With PBEsol (partly with r²SCAN force constants) + T-matrix and Boltzmann transport, we obtain for a La-for-Ga substitution (LaGa) in alpha-GaN (charge +1, 1 unpaired electron, no free-carrier scattering, 1e20 defects/cm³, averaged over directions) (remark: the same calculation in r2SCAN missed its lab check on dopants that give free carriers; leaves out scattering by the defect's spin or reorientation; rough, as its electronic state depends on the k-points; sensitive to a small gap between the defect's levels) a κ_lat at 300 K with the defects modeled as pure mass disorder of 138 W m⁻¹ K⁻¹.
Calculations on a Na-for-In substitution (NaIn) in ZnInGaO4 (R3m, #160) (ordered model, neutral, 1e20 defects/cm³) with r²SCAN + T-matrix and Boltzmann transport (remark: this method missed its lab check; the real, disordered material conducts heat much less well) yield a 300 K lattice thermal conductivity k_⊥c of 17.6 W m⁻¹ K⁻¹ and a lattice thermal conductivity along the c axis at 300 K of 12.9 W m⁻¹ K⁻¹.
Calculations on a Co-for-Sn substitution (CoSn) in cassiterite (SnO2) (neutral, 1 unpaired electron, 1e20 defects/cm³) with PBEsol (partly with r²SCAN force constants) + T-matrix and Boltzmann transport (remark: the same calculation in r2SCAN missed its lab check; leaves out scattering by the defect's spin or reorientation; sensitive to a small gap between the defect's levels) yield a 300 K lattice thermal conductivity k_⊥c of 28.0 W m⁻¹ K⁻¹ and a lattice thermal conductivity along the c axis at 300 K of 39.1 W m⁻¹ K⁻¹.
With HSE06 (partly with r²SCAN force constants) + T-matrix and Boltzmann transport, we obtain for substitutional Se (SeC) in diamond (C) (charge +1, 1 unpaired electron, no free-carrier scattering) (remark: the same calculation in r2SCAN missed its lab check on dopants that give free carriers; leaves out scattering by the defect's spin or reorientation; rough, as it's largely extrapolated to long waves; from a small supercell, whose images affect the defect strongly) a lattice thermal conductivity at 300 K for a defect concentration of 1 × 10²¹ cm⁻³ of 106 W m⁻¹ K⁻¹.
With PBEsol (partly with r²SCAN force constants) + T-matrix and Boltzmann transport, we obtain for Mn on Zn's site in wurtzite ZnO (P63mc) (neutral, 5 unpaired electrons, 1e20 defects/cm³, averaged over directions) (remark: the same calculation in r2SCAN missed its lab check; leaves out scattering by the defect's spin or reorientation) a lattice thermal conductivity κ_L at 300 K for a boundary mean free path of 20 nm of 9.81 W m⁻¹ K⁻¹, a lattice thermal conductivity κ_L at 300 K for a boundary mean free path of 100 nm of 19.0 W m⁻¹ K⁻¹ and a lattice thermal conductivity κ_L at 300 K for a boundary mean free path of 1000 nm of 31.2 W m⁻¹ K⁻¹.
With PBEsol (partly with r²SCAN force constants) + T-matrix and Boltzmann transport, we obtain for interstitial Si in alpha-Ga2O3 (R-3c) (charge +4, no free-carrier scattering, averaged over directions) (remark: the same calculation in r2SCAN missed its lab check on dopants that give free carriers; the defect's scattering is probably a little low) a κ_ph (T = 300 K, n_def = 1 × 10¹⁷ cm⁻³) of 15.2 W m⁻¹ K⁻¹, a k_L (300 K, defect conc. 1e18 cm⁻³) of 15.2 W m⁻¹ K⁻¹, a κ_lat(300 K) at a defect concentration of 1×10¹⁹ cm⁻³ of 14.5 W m⁻¹ K⁻¹, a lattice thermal conductivity κ_L (300 K, 1e20 defects/cm³) of 11.0 W m⁻¹ K⁻¹ and a lattice thermal conductivity at 300 K for a defect concentration of 1 × 10²¹ cm⁻³ of 5.54 W m⁻¹ K⁻¹.